Computed values

RbKPdBr4 in Pmmm, orthorhombic, [001], [100] shear strain component = +1.12% by HSE06 -> calculated band gap 2.64 eV
TaNb2Pt3 in P4/mmm by HISS -> calculated band gap 0.00 eV
molybdenum diarsenide (MoAs2) in C2/m, monoclinic, ε_biax = -0.8% in the (001) plane by HSE06 -> calculated band gap 0.00 eV [measured: unstrained MoAs2 (C2/m): band gap = 0 eV (a metal, no gap)]
ScZrRhCu in F-43m, cubic, ε_biax = +0.75% in the (001) plane by HISS -> calculated band gap 0.00 eV
Nb3Cu2 in I4/mmm, tetragonal by HSE12s -> calculated band gap 0.00 eV
CdMg2Se3 in Immm, orthorhombic by optB86b-vdW -> calculated band gap 0.63 eV
MoPAs in Cmc21, orthorhombic, ε_biax = -2.25% in the (001) plane, all other strains zero by HSE06 -> calculated band gap 0.00 eV
SnGeSi2O8 in C2/m, monoclinic by B1WC -> calculated band gap 4.39 eV
InAlP2 in I-42d, +3% biaxial strain in the (001) plane by HSE06 -> calculated band gap 2.02 eV [measured: Al0.5In0.5P (alloy, F-43m): smallest direct gap = 2.61 eV (film, 6e+17 carriers per cm³, p-type cladding layer in laser structure, photoreflectance)]
ZrPt2SSe5 in Cm, monoclinic by optB88-vdW -> calculated band gap 0.50 eV
InScO3 in Imma by QSGW -> calculated band gap 4.04 eV
K2S2O5 in P21/m, -2.25% biaxial strain in the (001) plane, other dimensions held by r2SCAN -> calculated band gap 3.84 eV
AlSiCN in P3m1, trigonal, -2.4% [11-20] uniaxial strain by TASK -> calculated band gap 4.15 eV
YAlOSe2 in P4/nmm, tetragonal by HSE06 -> calculated band gap 2.17 eV
WSnSe3Te in P3m1, trigonal by LDA -> calculated band gap 0.00 eV
tetragonal potassium metaniobate by rSCAN -> calculated band gap 2.00 eV
CdPb3S3Se in Pmmm, orthorhombic by GW (G0W0@HSE06) -> calculated band gap 0.83 eV
V5Ru in Cmmm by HSE03+SOC -> calculated band gap 0.00 eV
zinc monoxide (ZnO) in R3m, rhombohedral, +4.5% uniaxial deformation along [0001], cell otherwise fixed by HSE06 -> calculated band gap 2.28 eV [measured: unstrained ZnO (hexagonal): band gap = 3.3 eV (298 K, direct, approximate)]
chalcostibite copper antimony disulphide in Pnma, orthorhombic, ε_biax = -2.4% in the (100) plane by BEEF-vdW -> calculated band gap 0.77 eV [measured: CuSbS2 (Pnma): optical gap = 1.5 eV (surface oxidised to antimony oxide, optical measurements)]
CaScTaAu2 in I-4m2, tetragonal by HISS -> calculated band gap 0.00 eV
NaBeP in P-6m2, hexagonal by HSE06 -> calculated band gap 1.31 eV
Mg2HgZnSe4 in I-42m, tetragonal by PBEsol -> calculated band gap 1.10 eV
Ga2NP in Pmm2, orthorhombic by HSE06 -> calculated band gap 0.22 eV
GdCo3Pt2 in P6/mmm, hexagonal by HSE06 -> calculated band gap 0.00 eV
ZrSnSe2Te2 in P2/m, monoclinic by r²SCAN+rVV10 -> calculated band gap 0.00 eV
Ta8AlGaGe2 in P422, +2.4% biaxial strain in the (001) plane, other dimensions held by HISS+SOC -> calculated band gap 0.00 eV
CaLa in P-3m1, trigonal by r2SCAN -> calculated band gap 0.00 eV
InAlN2 in P3m1, +1.6% uniaxial strain along [1-100], other dimensions held by DD-r²SCANH -> calculated band gap 2.33 eV [measured: Al0.5In0.5N (alloy, wurtzite, P63mc): optical gap = 2.56 eV (film, sputtered on sapphire, degenerate n-type 10^20-10^21 cm-3, Burstein-Moss shifted)]
thallium bismuth diselenide (TlBiSe2) in R3m, rhombohedral by HSE06 -> calculated band gap 0.85 eV
MgSnS2 in P63mc, hexagonal by HSE06 -> calculated band gap 1.66 eV
KZn2GaSe4 in I-4, tetragonal by HSE06 -> calculated band gap 1.48 eV